DFT results

Sn interstitial in a-W₆₄B₂₀N₁₆, relaxed from the largest voids, mean over sites; r²SCAN (remark: not checked against measurements; a learned potential made the glass; an estimate, as the glass settled further at some sites); solution energy referenced to bulk Sn 1.82 eV
Si(100)-(2×1), with one F on each dimer atom, N atom (in C9H17HfN2; bonded to 2 C and Hf; one of 2 alike) of reacted HfCp(NMe2)3 (split into C9H17FHfN2 (with F from the slab, with no bond to the surface) and C2H6N (on Si)), coverage 0.85 per nm²; r2SCAN ΔSCF on r2SCAN+rVV10 geometries (remark: its lab check passed, but had no case like this; other products may be lower); N 1s BE (vs. E_vac of the adsorbate-free surface, one-point calibration to experiment) 403.44 eV